Computed values

With DFT-r2SCAN, we obtain for NbPtAg3Pd in Pm a bulk modulus of 153 GPa.
Calculations on AlAg2Au5 in Pbam with PET-OMAD-S (machine-learned potential) yield a bulk modulus of 139 GPa.
Calculations on ordered LaNiGe0.5Si0.5 in P-6m2 with MACE-MPA-0 (machine-learned potential) yield a bulk modulus of 76 GPa.
With DFT-r2SCAN, we obtain for LuTi2Ir2 in Fmmm a bulk modulus of 160 GPa.
With MACE-MPA-0 (machine-learned potential), we obtain for Al3PAs2 in C2 a bulk modulus of 89 GPa.
With MACE-MPA-0 (machine-learned potential), we obtain for Pt6Rh2CoSc3 in C2/m a bulk modulus of 186 GPa.
With PET-OMAD-S (machine-learned potential), we obtain for W8Ti in I4/mmm a bulk modulus of 267 GPa.
Calculations on SnHfGe2O8 in Cmmm with DFT-PBEsol yield a bulk modulus of 218 GPa.
Calculations on Ga5FeRu4 in P4/mmm with DFT-PBEsol yield a bulk modulus of 201 GPa.
With rVV10, we obtain for TaSnTiS6 in Cm a bulk modulus of 39 GPa.
With MACE-MPA-0 (machine-learned potential), we obtain for Ge3SiC in Cm a bulk modulus of 105 GPa.
Calculations on V5TaC6 in C2/m with DFT-PBEsol yield a bulk modulus of 325 GPa.
Calculations on ordered Mg0.25Cd0.75O in Cmmm with DFT-PBEsol yield a bulk modulus of 146 GPa.
With MACE-MPA-0+D3(BJ) (machine-learned potential), we obtain for Rb4SeTe in R-3m a bulk modulus of 15 GPa.
With MACE-MPA-0 (machine-learned potential), we obtain for Rh5Cr in P-62m a bulk modulus of 259 GPa.
With DFT-PBEsol, we obtain for Mo4W4Ta in I4/mmm a bulk modulus of 293 GPa.
With PET-OMat-S (machine-learned potential), we obtain for TiIr2RhAl4 in R-3m (remark: not the ground state) a bulk modulus of 173 GPa.
Calculations on ZnSiSbAs in I2_12_12_1 with DFT-r2SCAN yield a bulk modulus of 65 GPa.
With DFT-r2SCAN, we obtain for Pb3ZnSe4 in Pm-3m a bulk modulus of 54 GPa.
With DFT-r2SCAN, we obtain for ordered RbTe0.5Se0.5S2 in P1 a bulk modulus of 17 GPa.
With PET-OMat-S (machine-learned potential), we obtain for InCuMg2S4 in I-42m a bulk modulus of 60 GPa.
With DFT-PBEsol, we obtain for NaSr4B3N6 in Im-3m a bulk modulus of 79 GPa.
Calculations on Zr3RhCu2Al3 in P-62m with MACE-MPA-0 (machine-learned potential) yield a bulk modulus of 113 GPa.
With DFT-r2SCAN, we obtain for PdCs2H4 in I4/mmm a bulk modulus of 12 GPa.
With DFT-PBEsol, we obtain for Hg2ZnTe3 in Cc a bulk modulus of 44 GPa.
With DFT-HSE06, we obtain for Ca2GeTe3 in Immm a bulk modulus of 43 GPa.
Calculations on NpY3H8 in Pm-3m with DFT (LDA) (remark: not the ground state) yield a bulk modulus of 92 GPa.
Calculations on Ag2Au7 in P-31m with SevenNet-l3i5 (machine-learned potential) yield a bulk modulus of 124 GPa.
Calculations on BeRb4P2 in R-3m with PET-MAD-S 1.6 (machine-learned potential) yield a bulk modulus of 17 GPa.
Calculations on Sc2HfSiO7 in Cm with DFT-PBEsol yield a bulk modulus of 129 GPa.
With PET-MAD-S 1.6 (machine-learned potential), we obtain for Ba2Pt2Al3 in C2/m a bulk modulus of 62 GPa.
With SevenNet-0 (machine-learned potential), we obtain for LaAu6 in C2/c a bulk modulus of 106 GPa.